Computed values

compound  symmetry  system  method  largest atomic shift in the host crystal [angstrom]
cubic AlH6NaRb2  Fm-3m, no. 225  neutral interstitial hydrogen, 40-atom cell  DFT-r2SCAN  0.349
rhombohedral AgNiTe2  R-3m, no. 166  neutral interstitial nickel, 28-atom cell  DFT-r2SCAN  0.340
ilmenite CoMnO3  -  neutral interstitial manganese, 40-atom cell  DFT-r2SCAN  0.245
trigonal MgO3Zn2  P-3m1, no. 164  neutral interstitial hydrogen, 48-atom cell  DFT-r2SCAN  0.274
WPd12  Im-3  neutral C interstitial, 26-atom cell  DFT-r2SCAN  0.069
orthorhombic AsMoP3Ta3  Amm2, no. 38  neutral interstitial arsenic, 24-atom cell  DFT-r2SCAN  0.338
triclinic CuPt8Y3  P1, no. 1  neutral interstitial oxygen, 36-atom cell  DFT-PBEsol  1.340
rhombohedral F6RaSn  R-3, no. 148  neutral interstitial lithium, 24-atom cell  DFT-HSE06  0.473
hexagonal Ba3CaGa3  P63/mmc, no. 194  neutral interstitial gallium, 42-atom cell  DFT-r2SCAN  1.126
monoclinic ordered Sn0.125Ge0.875Se0.875Te0.125  Pm, no. 6  neutral interstitial copper, 32-atom cell  rVV10  0.648
Ge2VF8  C2/m  neutral Li interstitial, 33-atom cell  r2SCAN+D3(BJ)  0.876
trigonal HfIr2Sc2  P-3m1, no. 164  neutral interstitial boron, 45-atom cell  DFT-r2SCAN  0.518
monoclinic BaCs2Sn2Te4  C2/m, no. 12  neutral antisite tin on the tellurium sublattice (7-fold site), 27-atom cell  DFT-HSE06  0.115
trigonal AgF6RbSi  P312, no. 149  neutral interstitial hydrogen, 27-atom cell  DFT-r2SCAN  0.968
Hf2ZrGeO8  I-42m  neutral Hf interstitial, 24-atom cell  DFT-r2SCAN  0.651
monoclinic ordered Mg0.5Zn1.5SiO4  C2, no. 5  neutral interstitial lithium, 28-atom cell  DFT-r2SCAN  0.274